Computed values

According to optB88-vdW//rev-vdW-DF2, the reaction Ir(CF3C(O)CC(CF3)O)* → Ir* + CF3C(O)CC(CF3)O* on Ir(211) (remark: the same calculation in rev-vdW-DF2 missed its lab check; the barrier may be too low, as DFT didn't follow the whole path) has an activation barrier from the adsorbed reactant of 0.91 eV.

At the optB88-vdW//rev-vdW-DF2 level, the surface reaction SiClF2_ads → SiF2_ads + Cl_ads on CoSi(100), Co/Si termination (remark: the same calculation in rev-vdW-DF2 missed its lab check; the top lies below the separated reactants or products) shows an activation barrier from the adsorbed reactant of 0.15 eV.

According to r2SCAN+rVV10//rev-vdW-DF2, the reaction TiF2* → TiF* + F* on Si/Ti-terminated C54-TiSi2(131) (axes a < b < c) (remark: the same calculation in rev-vdW-DF2 missed its lab check; the saddle has no imaginary mode on a rigid slab; the surface itself rearranges) has an activation barrier from the adsorbed reactant of 1.09 eV.

At the RPBE//rev-vdW-DF2 level, the surface reaction Ta(HBr)(NH)* → Ta(NH)* + HBr* on the N termination of ε-phase TaN(10-11) shows an activation barrier from the adsorbed reactant of 0.29 eV.

At the RPBE//rev-vdW-DF2 level, H atom transfer from adsorbed CH3NH to the Si-terminated NbSi2(10-12) surface, leaving CH2NH* shows an activation barrier from the adsorbed reactant of 1.47 eV.

At the rev-vdW-DF2 level, the reaction WCp2* → W(cyclo[CCHCHCHCH])(Cp)* + H* on W(110) (remark: this method missed its lab check) shows an activation barrier from the adsorbed reactant of 0.35 eV.

According to r2SCAN+rVV10//rev-vdW-DF2, the reaction CH3N(CH3)CH2CHN(CH3)CH3* → CH3N(CH3)CHCHN(CH3)CH3* + H* on Co(0001) (remark: the same calculation in rev-vdW-DF2 missed its lab check) has an activation barrier from the adsorbed reactant of 0.51 eV.

According to RPBE//rev-vdW-DF2, the reaction CH2NH* → CH2N* + H* on Al/Ir-terminated IrAl(110) has an activation barrier from the adsorbed reactant of 1.14 eV and an energy of the transition state relative to the gas-phase reactant of 0.31 eV.

At the RPBE//rev-vdW-DF2 level, the elementary step *SiN → *N + *Si on Ru(0001) shows an activation barrier from the adsorbed reactant of 0.34 eV.

At the optB88-vdW//rev-vdW-DF2 level, the reaction SiH3N(CH3)2* → N(CH3)2* + SiH3* on Si-terminated TiSi(210) (axes b < c < a) (remark: the same calculation in rev-vdW-DF2 missed its lab check) shows an activation barrier from the adsorbed reactant of 0.56 eV and an energy of the transition state relative to the gas-phase reactant of -1.04 eV.

At the rev-vdW-DF2 level, the dissociation of adsorbed AlH2(N(CH3)2) into adsorbed AlH2 and adsorbed N(CH3)2 on Al-terminated Al3Ta(110) (remark: this method missed its lab check) shows an activation barrier from the adsorbed reactant of 0.98 eV and an energy of the transition state relative to the gas-phase reactant of -1.48 eV.

At the RPBE//rev-vdW-DF2 level, scission of surface-bound Al(CH3)I2 into surface-bound AlI2 and CH3 on Mo(111) shows an activation barrier from the adsorbed reactant of 0.60 eV and an energy of the transition state relative to the gas-phase reactant of -2.19 eV.

At the optB88-vdW//rev-vdW-DF2 level, the reaction CNH* → CN* + H* on Al/Co-terminated CoAl(110) (remark: the same calculation in rev-vdW-DF2 missed its lab check) shows an activation barrier from the adsorbed reactant of 0.63 eV.

At the rev-vdW-DF2 level, the loss of one Br atom from adsorbed AlBrCl2 to the Al/Sc-terminated Al3Sc(111) surface, leaving AlCl2* and Br* (remark: this method missed its lab check) shows an activation barrier from the adsorbed reactant of 0.09 eV and an energy of the transition state relative to the gas-phase reactant of -1.87 eV.

At the rev-vdW-DF2 level, the surface reaction SiH3I_ads → SiH2I_ads + H_ads on Ti5Si3(0001), Si/Ti termination (remark: this method missed its lab check; the program warned about an electronic state; an adsorbate has partly split; the barrier may be too low, as DFT didn't follow the whole path; it probably has a faster way to split) shows an activation barrier from the adsorbed reactant of 0.37 eV.

At the rev-vdW-DF2 level, the elementary step cyclo-C6* → open-chain C6* over Al-terminated Al3Ti(110) (chain-C6: a chain of bare carbon atoms, ring-C6: a ring of bare carbon atoms) (remark: this method missed its lab check; the surface itself rearranges) shows an activation barrier from the adsorbed reactant of 0.97 eV.